{"formula": "LaAuZn2Sn", "sg": "I4mm", "xc": "HSE06", "lowest zone-centre optic mode frequency (negative when imaginary) [cm^-1]": 41.32}
{"formula": "BaYZn", "sg": "P4/mmm", "xc": "PBEsol", "lowest zone-centre optic mode frequency (negative when imaginary) [cm^-1]": 40.09}
{"formula": "HfSnPt2Se8", "sg": "P2/m", "case": "+2.4% uniaxial strain along [100]", "xc": "MACE-MPA-0+D3(BJ) (machine-learned potential)", "lowest zone-centre optic mode frequency (negative when imaginary) [cm^-1]": -47.44}
{"formula": "MgBeZn2O4", "sg": "I-42m", "xc": "PBEsol", "lowest zone-centre optic mode frequency (negative when imaginary) [cm^-1]": 163.7}